First-principles data

| formula | symmetry | case | theory | remark | result |
|---|---|---|---|---|---|
| cubic CoSi2 | Fm-3m | In randomly substituted for Si, defect-to-lattice-site ratio 12.1:100, corresponding to 18% of the silicon positions | DFT-PBEsol | - | RMS atomic displacement from lattice sites 0.31 Å; peak principal strain w.r.t. the perfect crystal of equal volume, any cell, error up to 2 percentage points 1.5 % |
| CoSi | P213 | antisite disorder, long-range order parameter 0.75, where 1 is ordered and 0 random, begun with parallel moments | DFT-PBEsol | - | RMS atomic displacement from lattice sites 0.29 Å; peak principal strain w.r.t. the perfect crystal of equal volume, any cell, error up to 2 percentage points 1.7 % |
| CoAl | Pm-3m | randomly placed interstitial O atoms, 6.1 per 100 lattice sites, begun with parallel moments | DFT-PBEsol | the interstitials may not be on their most stable site; not fully relaxed | RMS atomic displacement from lattice sites 0.16 Å; peak principal strain w.r.t. the perfect crystal of equal volume, any cell, error up to 2 percentage points 1.5 %; average number of Al neighbors per interstitial atom 3.2; average number of Co neighbors per interstitial atom 2.1 |
| tetragonal Al2Cu | I4/mcm | Co randomly substituted for Cu, defect-to-lattice-site ratio 2.9:100, corresponding to 9% of the copper positions | DFT-PBEsol | - | RMS atomic displacement from lattice sites 0.05 Å; peak principal strain w.r.t. the perfect crystal of equal volume, any cell, error up to 2 percentage points 0.6 % |
| cubic Mo | Im-3m | Zr randomly substituted for Mo, N_defects/N_sites = 6.0/100 | DFT-PBEsol | - | RMS atomic displacement from lattice sites 0.04 Å; peak principal strain w.r.t. the perfect crystal of equal volume, any cell, error up to 2 percentage points 0.1 % |
| Nb3Al | Pm-3n | antisite disorder, long-range order parameter 0.00, where 1 is ordered and 0 random | DFT-PBEsol | - | RMS atomic displacement from lattice sites 0.17 Å; peak principal strain w.r.t. the perfect crystal of equal volume, any cell, error up to 2 percentage points 2.6 % |
| trigonal Al3Ni2 | P-3m1 | anti-site disordering, long-range order parameter S = 0.50, with 1 fully ordered and 0 fully disordered | DFT-PBEsol | the lattice partly rebuilt itself on relaxing; not fully relaxed | RMS atomic displacement from lattice sites 0.63 Å; peak principal strain w.r.t. the perfect crystal of equal volume, any cell, error up to 2 percentage points 0.5 % |
| cubic ZrN | Fm-3m | W randomly substituted for Zr, defect-to-lattice-site ratio 2.9:100, corresponding to 6% of the zirconium positions | DFT-PBEsol | - | RMS atomic displacement from lattice sites 0.03 Å; peak principal strain w.r.t. the perfect crystal of equal volume, any cell, error up to 2 percentage points 0.2 % |